Simulation summary

formula & system & method & remark & surface energy γ [J/m2] \\
\hline
scheelite-type LuVO4 & (101) face, 4.5 Å film & AM05 & doubtful: it includes the strain energy of another functional's geometry & 0.7 \\